First-principles data

GaF [Imma] / rVV10 / crystal density: 4.181 g/cm3 / ⟨d_NN⟩: 2.026 Å / cell parameter a: 4.356 Å / lattice parameter b: 4.861 Å / cell parameter along the c axis: 6.658 Å / mean F-site bond distance (CN = 2): 2.147 Å
Ga3AlSeTe2S3 [Cm] / r2SCAN meta-GGA / crystal density: 4.239 g/cm3 / ⟨d_NN⟩: 2.374 Å / cell parameter a: 13.30 Å / lattice parameter b: 3.854 Å / cell parameter along the c axis: 11.30 Å / lattice angle β of the conventional cell: 115.7 °